Simulation summary

α-PdCl₂(110), ligand transfer Cl* + Hacac → acac* + HCl, which hands acac to a top Pd atom (originally bonded to 4 Cl), simulation cell with a 1.55 nm² cross-section parallel to the surface
functional: RPBE//r2SCAN+rVV10
remark: not checked against measurements; the product has a lower form
reaction energy from the separated reactants to the separated products: 1.61 eV
reaction energy of the product desorption step: -0.47 eV

zeta-niobia, boron dopant on a niobium site (BNb)
functional: r²SCAN
remark: the spin is unsure
number of unpaired electrons in the +3 charge state: 1
number of unpaired electrons in the +2 charge state: 2
number of unpaired electrons in the -2 charge state: 0.0
local magnetic moment on the B atom in charge state +3, within its PAW sphere: 0.00 μB
local magnetic moment on the B atom in charge state +2, within its PAW sphere: 0.00 μB

single rhenium adatom on a bare RuAl(110) surface
functional: rev-vdW-DF2
remark: the same calculation in r2SCAN+rVV10 missed its lab check on barriers
lowest hopping diffusion barrier: 1.462 eV

zinc-blende gallium(III) phosphide, V_Ga-mediated Hf_Ga diffusion, path: the lowest for long-range travel, charge -2
functional: HSE06
remark: a rival form or path lies close; not checked against measurements
lowest principal value of the elastic dipole difference, saddle point minus orientation-averaged ground state (positive = expansive): -2.0 eV
ΔP2 (ΔP1 ≤ ΔP2 ≤ ΔP3), principal values of the saddle-point elastic dipole minus the orientation-averaged ground-state dipole, positive = expansive: 4.0 eV
largest principal value of the saddle-point elastic dipole tensor relative to the orientationally averaged ground-state dipole tensor (positive for lattice expansion): 7.8 eV

clean NiSi(010) slab (Miller indices referred to the Pnma cell with b shortest), C atom (bonded to 2 H, O and C; one of 4 alike) of intact adsorbed Si(OEt)4, θ = 0.44 nm⁻²
functional: r2SCAN+rVV10
remark: the thin slab distorts; the surface is metastable, as it has a lower form
smallest bond length d(C–H): 1.09 Å
longest C–H bond length: 1.10 Å
bond distance R(C–O): 1.46 Å
C-C bond distance: 1.51 Å
height z (z = 0 at the top heavy atom of the adsorbate-free surface): 2.9 Å

diamond cubic Si [Fd-3m], Bi on Si's site next to S on Si's site, charge 0, spin 1/2, about Cs symmetry, nucleus: Si with 4 Si at 2.34 to 2.36 Å, 5.82 Å from the atom with the most spin, mean of 2 alike
functional: DD-PBE0 on HSE06 geometries
remark: probably depends on the cell's size
spin density integrated over the atom's Voronoi cell: 0.005 electrons

gaseous AlH2(OH), name: dihydrido(hydroxo)aluminium
functional: binary-encounter-Bethe (BEB) theory on Hartree-Fock orbitals with an ωB97M-V threshold
remark: this method missed its lab check
maximum of the total ionization cross section σ_ion(E) for electron collisions: 5.38 Å²

Ti(N(CH3)2)2Cl2 adsorbed on Si/Ti-terminated C54-TiSi2(131) (axes a < b < c)
functional: rev-vdW-DF2
ΔZPVE on adsorption: 0.06 eV
net QTAIM charge on the adsorbate: -0.80 e
ΔΦ upon adsorption (1 adsorbate per 1.11 nm²): 0.04 eV
highest harmonic wavenumber of the adsorbate: 3028 cm^-1

reconstructed amorphous Al₂O₃ with OH, plus 0.9 HCl per nm², recoil ejection of AlCl from the surface, kick along the outward normal to the group fragment of 1 Al and 1 Cl as a whole, which has 4 Al-O bonds to the surface and whose Al lies 2.50 Å below the highest atom, 1.11 nm² cell at 0 K, one trajectory after a recoil of 20.39 eV
functional: r2SCAN molecular dynamics
remark: a learned potential made the glass
kinetic energy of the fragment of 1 Al and 1 Cl along the normal (at 6.83 fs): 18.97 eV
kinetic energy of the fragment of 1 Al and 1 Cl along the normal (at 13.87 fs): 15.63 eV
kinetic energy of the fragment of 1 Al and 1 Cl along the normal (at 21.32 fs): 11.95 eV
kinetic energy of the fragment of 1 Al and 1 Cl along the normal (at 30.93 fs): 8.22 eV
kinetic energy of the fragment of 1 Al and 1 Cl along the normal (at 41.42 fs): 6.24 eV
kinetic energy of the fragment of 1 Al and 1 Cl along the normal (at 53.42 fs): 5.02 eV

wurtzite AlN with Sr on 4.17% of the cation sites and Hf on 4.17% of the cation sites, stress-free, one quasi-random Al44Sr2Hf2N48 cell
functional: HSE06 on r2SCAN+rVV10 geometries
remark: this method missed its lab check
theoretical VBM–CBM gap (counting any defect levels): 4.52 eV

H-terminated 4H-SiC(0001) (one H per surface Si atom), etch step (*C)3Si• + BCl3(g) → (*C)3SiCl + BCl2(g) (the dangling bond taking Cl from BCl3), computational cell spanning 0.98 nm² in the surface plane
functional: r2SCAN+rVV10
remark: this method missed its lab check on barriers; on the hexagonally stacked one of this polytype's two terraces; semilocal DFT tends to lower or remove radicals' barriers
activation energy from the adsorbed state: 0.55 eV
ETS (relative to separated reactants): 0.25 eV
Ea,rev (from adsorbed products): 0.32 eV
overall energy barrier (largest increase from any state to a subsequent one, including desorption): 0.55 eV

NH2 adsorbed on Ru(0001) precovered with 1.3 hfac per nm², 1.59 nm² cell, hfac: hexafluoroacetylacetonate
functional: r2SCAN+rVV10//rev-vdW-DF2
remark: the same calculation in rev-vdW-DF2 missed its lab check on clean surfaces
ΔE_form (ref. NH₃(g) and H₂(g)): -0.86 eV

amorphous oxide of In and Ga in the atomic ratio 1:2, O atom (bonded to 3 Ga; 2.83 Å from the defect) at an O vacancy holding two H (charge +2; as one H on metal and a hydroxyl; the missing O was bonded to 3 Ga; nearest metals Ga at 2.0 Å, Ga at 2.1 Å, Ga at 2.3 Å, Ga at 2.8 Å and Ga at 3.1 Å)
functional: r²SCAN
remark: not checked against measurements; a learned potential made the glass; without the cell's charged background, about 0.2 eV higher per unit of positive charge; with the core hole its sign may differ
initial-state O 1s core-level shift (CLS) from the mean O binding energy in the defect-free film: 0.49 eV
O 1s binding energy shift in the initial-state approximation, relative to the same atom without the defect: 0.16 eV

monoclinic HfO2 [P21/c], Al on Hf's site next to a vacancy of O, on the O site with 3 Hf neighbours at a mean 2.08 Å, net spin 1 μB at charge 0 and 0 μB at charge -1, in a metastable form at charge -1
functional: DD-r2SCAN
remark: such values missed their lab check
relaxation energy in charge state 0, from the equilibrium geometry of charge state -1: 1.08 eV
mean number of phonons emitted (Huang–Rhys factor) on relaxing in charge state 0 from the charge -1 geometry: 33
effective vibrational quantum ħΩ at charge 0 along the generalized coordinate Q between charge states 0 and -1: 27 meV
relaxation energy in charge state -1, from the equilibrium geometry of charge state 0: 0.95 eV
mean number of phonons emitted (Huang–Rhys factor) on relaxing in charge state -1 from the charge 0 geometry: 30
effective vibrational quantum ħΩ at charge -1 along the generalized coordinate Q between charge states 0 and -1: 25 meV

alpha-gallium(III) nitride, complex of a magnesium dopant on a gallium site and a manganese dopant on a gallium site (MgGa–MnGa), defect charge -1, total spin 2, approximate point group Cs
functional: r2SCAN on HSE06 geometries
summed spin population Σρ(Ga): 0.12 electrons
summed spin population Σρ(Mg): 0.00 electrons
summed spin population Σρ(Mn): 3.71 electrons
summed spin population Σρ(N): 0.17 electrons

product complex of the gas-phase abstraction Pt(MeCp)(CH3)3 + F → Pt(MeCp)(CH2)(CH3)2 + HF, spin doublet
functional: ωB97X-D3(BJ)
entropy relative to the separated reactants at 298 K and 1 bar: -118.6 J/(mol K)
overall charge on the first reactant's atoms by Hirshfeld (stockholder) partitioning: 0.25 e
net spin population on the first reactant fragment: 0.95

Al(dmap)Cl2 adsorbed on Al-terminated Ni2Al3(10-11), dmap: 1-dimethylamino-2-propoxide
functional: detailed balance with unit sticking on rev-vdW-DF2
remark: this method missed its lab check on binding energies
log10 k_des(200 °C) in s⁻¹: -3.5
log10 k_des(300 °C) in s⁻¹: 0.2
log10 k_des(400 °C) in s⁻¹: 2.8

a-In–Ga–Zn–O with cation ratio In:Ga:Zn = 1:4:1, Ga atom (bonded to 4 O; 3.95 Å from the defect) at an O vacancy (charge +2; the missing O was bonded to 2 Ga and 1 Zn; nearest metals Ga at 2.3 Å, Zn at 2.4 Å, Ga at 2.6 Å, Ga at 3.5 Å and Ga at 3.6 Å)
functional: HSE06 on r2SCAN geometries
remark: such values missed their lab check; a learned potential made the glass
C_Q (e²qQ/h) of ⁷¹Ga: -22.0 MHz

a-In–Ga–Zn–O with cation ratio In:Ga:Zn = 1:1:4, Zn atom (bonded to 4 O at 1.93 to 2.00 Å), undefected host, quenched structure no. 5
functional: r²SCAN
remark: such values missed their lab check; a learned potential made the glass; the sign means little, as η is near 1
nuclear quadrupole coupling constant C_Q of ⁶⁷Zn: 16.3 MHz
EFG asymmetry parameter η: 0.90

zinc-blende InP [F-43m], B on In's site next to interstitial H, charge 0, spin 1/2, about C3v symmetry, nucleus: In with 4 P at 2.54 to 2.55 Å, 2.54 Å from the atom with the most spin, mean of 3 alike
functional: r2SCAN on HSE06 geometries
remark: this charge is never the stable one
spin density integrated over the atom's Voronoi cell: 0.004 electrons

amorphous oxide of In and Ga in the atomic ratio 3:1, O atom (neighbours Ga at 1.93 Å (which has 6 O), Ga at 1.98 Å (5 O), In at 2.24 Å (6 O), In at 2.27 Å (6 O)), undefected host, quenched structure no. 8
functional: r2SCAN ΔSCF
remark: not checked against measurements; a learned potential made the glass
O 1s BE shift vs. mean O BE of the defect-free film: -0.19 eV

amorphous oxide of In and Zn in the atomic ratio 1:1, Zn atom (bonded to 4 O at 1.89 to 2.04 Å), undefected host, quenched structure no. 7
functional: HSE06 on r2SCAN geometries
remark: such values missed their lab check; a learned potential made the glass
nuclear quadrupole coupling constant C_Q of ⁶⁷Zn: 19.6 MHz

α-cristobalite SiO₂(101) surface with 4.9 single silanol groups/nm², reaction O-H* + SnMe(NMe2)3 → O-Sn(NMe2)3* + CH4 (first ligand exchange), calculated in a cell of 1.63 square nanometers
functional: rev-vdW-DF2//r2SCAN+rVV10
remark: r2SCAN+rVV10 missed its lab check on barriers; a barrierless path may exist
activation energy from the adsorbed state: 1.44 eV
energy of the transition state with respect to the infinitely separated reactants: 0.10 eV
activation barrier for the reverse reaction, starting from the adsorbed products: 1.83 eV

HfO₂ (amorphous) on MoS₂ (monolayer), Hf atom (bonded to 5 O at 1.95 to 2.31 Å and 1 S at 2.52 Å; 2.3 Å from the defect's centre; 2.2 Å into the amorphous HfO2 from the interface) at an O vacancy (charge 0; 1.1 Å into the amorphous HfO2 from the interface) in a stack
functional: HSE06 on HSE06+D3(BJ) geometries
remark: one small model of the interface; includes a wider rearrangement of the stack; atoms move off their sites
IAO-derived net atomic charge q(Hf) in the ground state: 1.38 e

amorphous In-Ga oxide (In:Ga = 1:1), O atom (bonded to 2 In and 2 Ga at 1.93 to 2.22 Å), defect-free, quenched sample 6
functional: r²SCAN
remark: such values missed their lab check; a learned potential made the glass; the sign means little, as η is near 1
¹⁷O NMR quadrupolar coupling parameter C_Q: 1.86 MHz
EFG asymmetry parameter η: 0.92

product complex of the gas-phase ligand exchange WO2Cl2 + Al(N(CH3)2)3 → WO2(N(CH3)2)Cl + Al(N(CH3)2)2Cl, singlet state
functional: ωB97M-V//ωB97X-D3(BJ)
remark: not checked against measurements
enthalpy at 298 K with respect to the infinitely separated reactants: -250.7 kJ mol⁻¹

amorphous oxide of In and Zn in the atomic ratio 1:2, O atom (bonded to 2 In and 2 Zn; 3.59 Å from the defect) at interstitial H (charge -1; as H on metal; nearest metals Zn at 1.7 Å, Zn at 1.7 Å, Zn at 2.6 Å, Zn at 2.7 Å and Zn at 2.9 Å)
functional: r²SCAN
remark: such values missed their lab check; a learned potential made the glass; usually not the lowest form at this charge; includes a lasting rearrangement of the glass; the sign means little, as η is near 1
¹⁷O NMR quadrupolar coupling parameter C_Q: 1.83 MHz
EFG asymmetry parameter η: 0.95

Si0.5Ge0.5(100)-(2×1), with one Cl on each dimer atom, one impact of a neutral 50 eV Ar atom, incident at 55° from the normal, on a line that passes 1.64 Å from Cl 2.0 Å above the top and 1.44 Å from Cl 1.9 Å above the top, slab at 0 K, depths below the host's highest atom, negative above it
functional: r2SCAN molecular dynamics
remark: one trajectory, not a mean
Ek(projectile) at t = 0.8 fs: 50.03 eV
Ek(projectile) at t = 5 fs: 50.00 eV
Ek(projectile) at t = 9.2 fs: 49.58 eV
Ek(projectile) at t = 13.4 fs: 47.77 eV
Ek(projectile) at t = 17.8 fs: 44.25 eV
Ek(projectile) at t = 22.3 fs: 42.83 eV

Pd2Al3 [P-3m1], free-standing 0.58 nm diameter [2-1-10] nanowire, 7 atoms per repeat, as Al4Pd3
functional: r²SCAN
remark: not checked against measurements
excess energy with respect to bulk at 0 K with metallic palladium as the reference for surplus atoms: 1.121 eV per atom
0 K surface excess energy per nominal area with a metallic Pd reservoir for off-stoichiometric atoms: 1.64 J m-2

β-silicon nitride, complex of a germanium dopant on a silicon site and a germanium dopant on a silicon site (GeSi–GeSi), charge -1, spin 1/2, about C1 symmetry, nucleus: N with 2 Si at 1.65 to 1.68 Å and 1 Ge at 1.91 Å, 1.91 Å from the atom with the most spin
functional: DD-PBE0 on HSE06 geometries
remark: this charge is never the stable one
isotropic ¹⁴N hfcc: 86.9 MHz
axial part b of the ¹⁴N hyperfine interaction (A∥ = a_iso + 2b): 7.07 MHz
¹⁴N NQCC: -1.89 MHz
spin density integrated over the atom's Voronoi cell: 0.162 electrons

one Pb atom on free-standing monolayer 1T-PtS2 with two S vacancies, one in each face and as close as they can be
functional: r2SCAN+rVV10
remark: this method missed its lab check; the empty opening is metastable
energy of the most strongly bound site measured from the adatom state on the pristine sheet: -2.39 eV
energy at the top of the pass-through path measured from the adatom state on the pristine monolayer: -0.38 eV

CoSi₂ deposition on silicon-terminated CoSi₂(111) by thermal ALD with alternating pulses of Co[MeC(NMe)2]2 (first) and SiH₄, doses: 10 Pa for 2 s then 100 Pa for 10 s, with 5 s purges, Me-amd: N,N'-dimethylacetamidinate
functional: a mean-field microkinetic model on r2SCAN+rVV10//rev-vdW-DF2 (worse than guessing on published processes)
remark: this model missed its lab check; growth from the precursor alone may be false; the precursor already loosens a ligand as it lands; the model has no sink for the precursor's carbon, so any that stays limits growth; no sign that the precursor is stable; the precursor may be bound too weakly, as this method favours another spin; a dose's limit may be the assumed depth at some temperatures
upper temperature limit of the ALD window (scanned from 50 to 400 °C): 150 °C